DFT results

Within DFT (r2SCAN), the (010) surface of Sn2BiSbTe5 (Cm) (9.3 Å film) is found to have an ionization potential of 4.56 eV. A slab cut parallel to the (001) plane of GaBr2 (ca. 10 Å thick) was studied in rev-vdW-DF2, where its ionization potential equals 6.86 eV. The (10-11) surface of CaMg2P2O8 (P-3) (11.5 Å film) was studied in DFT (PBEsol), where its ionization potential equals 6.70 eV. A 2D sheet of ZrBrCl was studied in DFT (r2SCAN), where its ionization potential equals 4.64 eV. A 2D sheet of InGaSSe (Cm) (3 ML) was studied in rev-vdW-DF2 (remark: doubtful), where its ionization potential equals 5.65 eV. Within DFT (PBEsol), CsZnAs (11-20) (P-6m2) (4.2 Å thick) is found to have an ionization potential of 3.03 eV. Zn2SiO4 (100) (I-42m) (9.4 Å thick) was studied in hybrid DFT (HSE06), where its ionization potential equals 8.90 eV. Within r²SCAN+D3(BJ), RbLiSnCl6 (11-20) (P312) (13.0 Å thick) is found to have an ionization potential of 6.76 eV.